{"compound": "Cu2CrCl6", "space_group": "P-1, No. 2", "method": "r2SCAN+U+rVV10", "formation energy from the elements [eV per atom]": -1.0}
{"compound": "KNaWCl6", "space_group": "P-31c, No. 163", "method": "r2SCAN+U+rVV10", "mh* (ab plane) [m0]": 3.7, "c-axis hole effective mass [m0]": 6.5}